At the ωB97M-V/SMD//B3LYP-D4 level, the aqueous cleavage of the Ti-O bond of TiF3-OTi(OH)3 (a cluster model of TiO2) by HCl (3 further explicit waters, etchant at 1 mol/L, its parts already together, a path on which the metal first binds the new group) (remark: this method missed its lab check; the metal has fewer neighbors than in many solids, so may react far more easily than its film; the metal may hold too few waters; ωB97M-V's barriers on metals are below measured ones; forms with a further bridge, which can be much lower, were left out) shows a Gibbs free energy of activation ΔG‡ at 25 °C for the greatest climb from the reactants or any previously reached minimum of 57.4 kJ mol⁻¹ and a decadic logarithm of the Eyring–Polanyi rate per bond in s⁻¹ at 25 °C with the pre-formed etchant complex at 1 mol dm⁻³ of 2.7.
According to ωB97M-V/C-PCM//B3LYP-D4, Si-N cleavage in SiH3-NHSiH3 (cluster model of H-rich nitride or polysilazane, water as reactant and solvent, assisted by H3PO4) (microsolvated by 3 extra waters, 1 mol/L etchant, associative route) (remark: this method missed its lab check; ωB97M-V's Si-N barriers are far below those from measured etch rates) has a Gibbs free energy of activation ΔG‡ at 25 °C for the greatest climb from the reactants or any previously reached minimum of 56.0 kJ mol⁻¹ and a common logarithm of the transition-state theory (TST) rate per bond per second in 1 molar etchant at 25 °C of 3.0.
At the ωB97M-V/C-PCM//B3LYP-D4 level, the oxidation of the Ge–Si bond in the SiGe cluster model GeH(SiH3)2-SiH3 by H2O2 in aqueous solution (etchant conc. 1 M, single-step oxidation, 3 added explicit H₂O) (remark: this method missed its lab check; ωB97M-V's barriers for Ge and SiGe are far above those from measured etch rates) shows a Gibbs free energy of activation ΔG‡ at 25 °C for the greatest climb from the reactants or any previously reached minimum of 140.0 kJ mol⁻¹ and a common logarithm of the transition-state theory (TST) rate per bond per second in 1 molar etchant at 25 °C of -11.7.
According to ωB97M-V/C-PCM//B3LYP-D4, ethylenediamine-assisted hydrolysis of the Si–N bond in the silicon nitride cluster model Si(NH2)2F-NHSiH3 in aqueous solution (explicit solvation by 3 further H2O, 1 mol dm⁻³ etchant, associative mechanism as an alternative to the lowest route found) (remark: this method missed its lab check; ωB97M-V's Si-N barriers are far below those from measured etch rates) has a Gibbs free energy of activation ΔG‡ at 25 °C for the greatest climb from the reactants or any previously reached minimum of 68.5 kJ mol⁻¹.
At the LC-ωPBE-D3(BJ)/SMD//B3LYP-D4 level, the Ge-Te hydrolysis step in acidic wet etching of GeTe (modeled by the GeH2(OH)-TeGeH3 cluster) with aqueous H3O⁺ (explicit solvation by 3 further H2O, 1 mol dm⁻³ etchant, associative mechanism as an alternative to the lowest route found) (remark: this method missed its lab check; probably too high, as the hydronium must stay beside the bond) shows a Gibbs free energy of activation ΔG‡ at 25 °C for the greatest climb from the reactants or any previously reached minimum of 104.0 kJ mol⁻¹.
At the ωB97M-V/C-PCM//B3LYP-D4 level, the aqueous-phase reaction of OH⁻ with SiF3-SiH3 (Si cluster model) that breaks the Si-Si bond (explicit solvation by 3 further H2O, 1 mol dm⁻³ etchant, associative mechanism as an alternative to the lowest route found) (remark: this method missed its lab check; rough, as a constrained structure stands in for a saddle) shows a Gibbs free energy of activation ΔG‡ at 25 °C for the greatest climb from the reactants or any previously reached minimum of 73.4 kJ mol⁻¹.
At the ωB97M-V/C-PCM//B3LYP-D4 level, the splitting of Ge(SiH3)(OH)2-SiH3 (model cluster for SiGe) at its Ge–Si bond by aqueous HF with two etchant molecules taking part (extra explicit H2O: 3, etchant: 1 mol/L, preassociated, mechanism: associative, path: alternative to lowest found) (remark: this method missed its lab check; ωB97M-V's barriers for Ge and SiGe are far above those from measured etch rates) shows a Gibbs free energy of activation ΔG‡ at 25 °C for the greatest climb from the reactants or any previously reached minimum of 159.5 kJ mol⁻¹.
According to ωB97M-V/C-PCM//B3LYP-D4, the aluminum silicate model compound Si(OH)3-OAl(OH)2(H2O) undergoing Si–O cleavage by HF combined with H3O⁺ in aqueous medium (extra explicit H2O: 3, etchant: 1 mol/L, preassociated, mechanism: associative, path: alternative to lowest found) (remark: this method missed its lab check; the metal has fewer neighbors than in many solids, so may react far more easily than its film; the metal may hold too few waters; forms with a further bridge, which can be much lower, were left out) has a Gibbs free energy of activation ΔG‡ at 25 °C for the greatest climb from the reactants or any previously reached minimum of 68.5 kJ mol⁻¹.
At the LC-ωPBE-D3(BJ)/SMD//B3LYP-D4 level, the aqueous cleavage of the Si-Si bond of Si(SiH3)2(OH)-SiH3 (a cluster model of silicon) by HF2⁻ (3 further explicit waters, etchant at 1 mol/L, associative path) (remark: this method missed its lab check; rough, as its top isn't a saddle) shows a Gibbs free energy of activation ΔG‡ at 25 °C for the greatest climb from the reactants or any previously reached minimum of 97.6 kJ mol⁻¹ and a common logarithm of the transition-state theory (TST) rate per bond per second in 1 molar etchant at 25 °C of -4.3.
At the r²SCAN-D4/SMD//B3LYP-D4 level, Si-H bond breaking in Si(OH)3-H (etch species: OH⁻, solvent: water) (microsolvated by 3 extra waters, 1 mol/L etchant, associative route) (remark: this method missed its lab check) shows a Gibbs free energy of activation ΔG‡ at 25 °C for the greatest climb from the reactants or any previously reached minimum of 51.0 kJ mol⁻¹ and a common logarithm of the transition-state theory (TST) rate per bond per second in 1 molar etchant at 25 °C of 3.9.
At the r²SCAN-D4/SMD//B3LYP-D4 level, the aqueous cleavage of the W-O bond of WO2(OH)-OWO2OH (a cluster model of WO3) by HBr (3 further explicit waters, etchant at 1 mol/L, its parts already together, a path on which the metal first binds the new group) (remark: this method missed its lab check; the metal has fewer neighbors than in many solids, so may react far more easily than its film; the metal may hold too few waters; ωB97M-V's barriers on metals are below measured ones; forms with a further bridge, which can be much lower, were left out) shows a Gibbs free energy of activation ΔG‡ at 25 °C for the greatest climb from the reactants or any previously reached minimum of 54.4 kJ mol⁻¹ and a decadic logarithm of the Eyring–Polanyi rate per bond in s⁻¹ at 25 °C with the pre-formed etchant complex at 1 mol dm⁻³ of 3.3.
At the ωB97M-V/SMD//B3LYP-D4 level, the rupture of the Si–N linkage upon HF2⁻ attack on Si(OH)3–NHSiF3 (a molecular model of silicon nitride) in aqueous media (microsolvated by 3 extra waters, 1 mol/L etchant, associative route) (remark: this method missed its lab check; a lower path may exist; ωB97M-V's Si-N barriers are far below those from measured etch rates) shows a Gibbs free energy of activation ΔG‡ at 25 °C for the greatest climb from the reactants or any previously reached minimum of 72.3 kJ mol⁻¹, a common logarithm of the transition-state theory (TST) rate per bond per second in 1 molar etchant at 25 °C of 0.1 and a log10 of the dilute-limit bimolecular TST rate constant per bond in M⁻¹ s⁻¹ at 25 °C of 0.1.
At the ωB97M-V/C-PCM//B3LYP-D4 level, the Si-O hydrolysis step in acidic wet etching of SiO2 (modeled by the SiF3-OSi(OH)2F cluster) with aqueous H3O⁺ (explicit solvation by 3 further H2O, 1 mol dm⁻³ etchant, associative mechanism as an alternative to the lowest route found) (remark: this method missed its lab check; probably too high, as the hydronium must stay beside the bond) shows a Gibbs free energy of activation ΔG‡ at 25 °C for the greatest climb from the reactants or any previously reached minimum of 80.3 kJ mol⁻¹.
At the LC-ωPBE-D3(BJ)/SMD//B3LYP-D4 level, HF2⁻-mediated cleavage of the Si–O bond of SiF2-O in cyclic SiF2O(SiH2O)2, a molecular model of strained SiO2, in water (explicit solvation by 3 further H2O, 1 mol dm⁻³ etchant, associative mechanism as an alternative to the lowest route found) (remark: this method missed its lab check) shows a Gibbs free energy of activation ΔG‡ at 25 °C for the greatest climb from the reactants or any previously reached minimum of 25.8 kJ mol⁻¹.
According to ωB97M-V/SMD//B3LYP-D4, the aqueous W–O cleavage reaction between NH2OH (reacting at its O site) and WO2(OH)-OWO2OH (a molecular model of WO3) (pathway other than the lowest located, new ligand first coordinates at the metal center, 3 additional waters treated explicitly, 1 molar etchant) (remark: this method missed its lab check; the metal has fewer neighbors than in many solids, so may react far more easily than its film; the metal may hold too few waters; ωB97M-V's barriers on metals are below measured ones; forms with a further bridge, which can be much lower, were left out) has a Gibbs free energy of activation ΔG‡ at 25 °C for the greatest climb from the reactants or any previously reached minimum of 82.9 kJ mol⁻¹.
At the DLPNO-CCSD(T)/CBS//B3LYP-D4 plus ωB97M-V/SMD solvation level, the aqueous cleavage of the Si-Si bond of SiH2(OH)-SiH2CH3 (a cluster model of carbon-doped silicon) by OH⁻ (microsolvated by 3 extra waters, 1 mol/L etchant, associative route) (remark: this method missed its lab check) shows a Gibbs free energy of activation ΔG‡ at 25 °C for the greatest climb from the reactants or any previously reached minimum of 63.0 kJ mol⁻¹ and a common logarithm of the transition-state theory (TST) rate per bond per second in 1 molar etchant at 25 °C of 1.8.
At the LC-ωPBE-D3(BJ)/SMD//B3LYP-D4 level, the aqueous cleavage of the Si-H bond of Si(OSiH3)3-H (a cluster model of silicon's native oxide) by HCl (3 further explicit waters, etchant at 1 mol/L, its parts already together, direct path with no adduct) (remark: this method missed its lab check) shows a Gibbs free energy of activation ΔG‡ at 25 °C for the greatest climb from the reactants or any previously reached minimum of 130.6 kJ mol⁻¹ and a decadic logarithm of the Eyring–Polanyi rate per bond in s⁻¹ at 25 °C with the pre-formed etchant complex at 1 mol dm⁻³ of -10.1.
At the LC-ωPBE-D3(BJ)/SMD//B3LYP-D4 level, the reaction of the HF2⁻ anion with SiF3–OSiF3 (model compound for SiO2) that cleaves the Si–O linkage in water (microsolvated by 3 extra waters, 1 mol/L etchant, associative route) (remark: this method missed its lab check; rough, as its top isn't a saddle; a lower path may exist) shows a Gibbs free energy of activation ΔG‡ at 25 °C for the greatest climb from the reactants or any previously reached minimum of 60.7 kJ mol⁻¹ and a common logarithm of the transition-state theory (TST) rate per bond per second in 1 molar etchant at 25 °C of 2.2.
At the ωB97M-V/C-PCM//B3LYP-D4 level, the aqueous-phase Si-O bond-breaking reaction between the HF2⁻ anion and SiH3-OH (explicit solvation by 3 further H2O, 1 mol dm⁻³ etchant, associative mechanism as an alternative to the lowest route found) (remark: this method missed its lab check; rough, as a constrained structure stands in for a saddle) shows a Gibbs free energy of activation ΔG‡ at 25 °C for the greatest climb from the reactants or any previously reached minimum of 74.0 kJ mol⁻¹.
According to ωB97M-V/SMD//B3LYP-D4, the aqueous cleavage of the Si-O bond of SiH(SiH3)2-OH (a cluster model of silicon) by HF with H3O⁺ (3 more waters included explicitly, 1 mol dm⁻³ etchant with its components already associated, proceeds associatively) (remark: this method missed its lab check) has a Gibbs free energy of activation ΔG‡ at 25 °C for the greatest climb from the reactants or any previously reached minimum of 43.1 kJ mol⁻¹ and a decadic logarithm of the Eyring–Polanyi rate per bond in s⁻¹ at 25 °C with the pre-formed etchant complex at 1 mol dm⁻³ of 5.2.
According to ωB97M-V/C-PCM//B3LYP-D4, the oxidation of the Ge–H bond in GeH3-H by HO2⁻ in water (etchant conc. 1 M, single-step oxidation, 3 added explicit H₂O) (remark: this method missed its lab check; probably too high, as this functional overestimates saddles with a long O-O bond; ωB97M-V's barriers for Ge and SiGe are far above those from measured etch rates) has a Gibbs free energy of activation ΔG‡ at 25 °C for the greatest climb from the reactants or any previously reached minimum of 146.9 kJ mol⁻¹ and a common logarithm of the transition-state theory (TST) rate per bond per second in 1 molar etchant at 25 °C of -12.9.
At the ωB97M-V/C-PCM//B3LYP-D4 level, the reaction of the OH⁻ anion with SiF3–OSiF3 (model compound for SiO2) that cleaves the Si–O linkage in water (microsolvated by 3 extra waters, 1 mol/L etchant, associative route) (remark: this method missed its lab check) shows a Gibbs free energy of activation ΔG‡ at 25 °C for the greatest climb from the reactants or any previously reached minimum of 49.9 kJ mol⁻¹ and a common logarithm of the transition-state theory (TST) rate per bond per second in 1 molar etchant at 25 °C of 4.1.
According to PBE0-D3(BJ)/SMD//B3LYP-D4, the aqueous reaction in which the HO2⁻ anion oxidizes the germanium–tin bond of the GeSn model cluster GeH2(OH)-SnH3 (3 additional explicit water molecules, 1 M etchant, stepwise oxidation, alternative to the lowest pathway found) (remark: this method missed its lab check; rough, as a constrained structure stands in for a saddle) has a Gibbs free energy of activation ΔG‡ at 25 °C for the greatest climb from the reactants or any previously reached minimum of 59.7 kJ mol⁻¹.
According to PBE0-D3(BJ)/SMD//B3LYP-D4, the aqueous cleavage of the Si-F bond of Si(OSiH3)(OH)2-F (a cluster model of fluorinated SiO2) by water (3 further explicit waters, in pure water, associative path) (remark: this method missed its lab check) has a Gibbs free energy of activation ΔG‡ at 25 °C for the greatest climb from the reactants or any previously reached minimum of 70.3 kJ mol⁻¹ and a lg(k/s⁻¹) per bond from Eyring theory in pure H2O at 25 °C of 0.5.
According to LC-ωPBE-D3(BJ)/SMD//B3LYP-D4, Si-O scission by HF2⁻(aq) in Si(CH3)3-OSi(OH)3 (silylated oxide/low-k cluster model) (microsolvated by 3 extra waters, 1 mol/L etchant, associative route) (remark: this method missed its lab check) has a Gibbs free energy of activation ΔG‡ at 25 °C for the greatest climb from the reactants or any previously reached minimum of 94.3 kJ mol⁻¹ and a common logarithm of the transition-state theory (TST) rate per bond per second in 1 molar etchant at 25 °C of -3.7.
At the ωB97M-V/SMD//B3LYP-D4 level, the breaking of the Ge-H bond by aqueous HF2⁻ in germanium modeled as the cluster GeH(GeH3)F-H (explicit solvation by 3 further H2O, 1 mol dm⁻³ etchant, associative mechanism as an alternative to the lowest route found) (remark: this method missed its lab check; rough, as a constrained structure stands in for a saddle; ωB97M-V's barriers for Ge and SiGe are far above those from measured etch rates) shows a Gibbs free energy of activation ΔG‡ at 25 °C for the greatest climb from the reactants or any previously reached minimum of 123.7 kJ mol⁻¹.
At the LC-ωPBE-D3(BJ)/SMD//B3LYP-D4 level, the rupture of the Ga–O linkage in [Ga(OH)3-OSi(OH)3]⁻, a cluster model of gallium silicate, on reaction with HF2⁻ under aqueous conditions (pathway other than the lowest located, new ligand first coordinates at the metal center, 3 additional waters treated explicitly, 1 molar etchant) (remark: this method missed its lab check; continuum solvation is poor at so high a charge; the metal has fewer neighbors than in many solids, so may react far more easily than its film; the metal may hold too few waters; ωB97M-V's barriers on metals are below measured ones; forms with a further bridge, which can be much lower, were left out) shows a Gibbs free energy of activation ΔG‡ at 25 °C for the greatest climb from the reactants or any previously reached minimum of 41.7 kJ mol⁻¹.
According to ωB97M-V/SMD//B3LYP-D4, the aqueous cleavage of the Si-N bond of Si(OH)3-NHSiH3 (a cluster model of silicon nitride) by NH2OH (by its O) (3 further explicit waters, etchant at 1 mol/L, associative path) (remark: this method missed its lab check; ωB97M-V's Si-N barriers are far below those from measured etch rates) has a Gibbs free energy of activation ΔG‡ at 25 °C for the greatest climb from the reactants or any previously reached minimum of 80.9 kJ mol⁻¹, a common logarithm of the transition-state theory (TST) rate per bond per second in 1 molar etchant at 25 °C of -1.4 and a log10 of the dilute-limit bimolecular TST rate constant per bond in M⁻¹ s⁻¹ at 25 °C of -1.4.
According to LC-ωPBE-D3(BJ)/SMD//B3LYP-D4, H3PO4-mediated Si–N bond scission in the SiCN model cluster Si(NH2)3-N(CH3)SiH3 in water (microsolvated by 3 extra waters, 1 mol/L etchant, associative route) (remark: this method missed its lab check; probably overstates the barrier, as another protonated group would leave first; ωB97M-V's Si-N barriers are far below those from measured etch rates) has a Gibbs free energy of activation ΔG‡ at 25 °C for the greatest climb from the reactants or any previously reached minimum of 42.7 kJ mol⁻¹ and a common logarithm of the transition-state theory (TST) rate per bond per second in 1 molar etchant at 25 °C of 5.3.
At the PBE0-D3(BJ)/SMD//B3LYP-D4 level, cleavage of the Si–O bond in Si(CH3)2F-OSiH3, a molecular model of low-k organosilicate glass, by the F⁻ ion in water (microsolvated by 3 extra waters, 1 mol/L etchant, associative route) (remark: this method missed its lab check) shows a Gibbs free energy of activation ΔG‡ at 25 °C for the greatest climb from the reactants or any previously reached minimum of 75.2 kJ mol⁻¹ and a common logarithm of the transition-state theory (TST) rate per bond per second in 1 molar etchant at 25 °C of -0.4.
According to ωB97M-V/C-PCM//B3LYP-D4, GeH(GeH3)(OH)-H oxidation at the Ge-H bond (Ge cluster model, oxidant: HO2⁻, solvent: water) (3 additional explicit water molecules, 1 M etchant, stepwise oxidation) (remark: this method missed its lab check; probably too high, as this functional overestimates saddles with a long O-O bond; ωB97M-V's barriers for Ge and SiGe are far above those from measured etch rates) has a Gibbs free energy of activation ΔG‡ at 25 °C for the greatest climb from the reactants or any previously reached minimum of 109.1 kJ mol⁻¹ and a common logarithm of the transition-state theory (TST) rate per bond per second in 1 molar etchant at 25 °C of -6.3.
At the LC-ωPBE-D3(BJ)/SMD//B3LYP-D4 level, the aqueous cleavage of the P-O bond of PO(OH)2-OPO(OH)2 (a cluster model of phosphosilicate glass) by HF with H3O⁺ (3 more waters included explicitly, 1 mol dm⁻³ etchant with its components already associated, proceeds associatively) (remark: this method missed its lab check) shows a Gibbs free energy of activation ΔG‡ at 25 °C for the greatest climb from the reactants or any previously reached minimum of 75.3 kJ mol⁻¹ and a decadic logarithm of the Eyring–Polanyi rate per bond in s⁻¹ at 25 °C with the pre-formed etchant complex at 1 mol dm⁻³ of -0.4.